PBEsol predicts that Tl2GaAl2N5 (thallium gallium aluminum nitride) [I-4m2, no. 119] has a lowest optical phonon at the zone centre (negative if imaginary) of 54.09 cm⁻¹.